| Crystal | Functional | Result |
|---|---|---|
| Fm-3m rubidium fluoride (100)/Pmna PdP2O6(210) junction | r2SCAN+rVV10 | work of interfacial separation 1.03 J/m^2; shortest nearest-neighbor distance across the interface 1.98 Å; interface dipole barrier -3.36 eV |
| tungsten(110)/C-terminated tungsten carbide (0001) (tungsten carbide structure) | r2SCAN+rVV10 | work of separation (WoS) 8.58 J/m^2; W_adh (upper limit 2 × metal surface energy) 7.82 J/m^2; contact angle 0 °; interface distance d_int 1.44 Å |